Calculated properties

DFT-r2SCAN gives 2H-MoTe2 [P63/mmc] an ε$_{elec}$ from r2SCAN of 15.30. When MoTe2 (P63/mmc) is measured, the electronic permittivity is 20.3 (2H, in the basal plane, infrared reflectivity).
DFT-r2SCAN predicts that half-Heusler ZrPtSn has an ε$_{elec}$ from r2SCAN of 15.48.